Q: What does RPBE give for Cs2AgInBr2Cl4 (space group I4/mmm) (remark: doubtful: the cell and its end members may not have kept one structure)?
A: The energy of mixing from Cs2AgInBr6 and Cs2AgInCl6 in the Fm-3m structure is 5.227 meV/atom.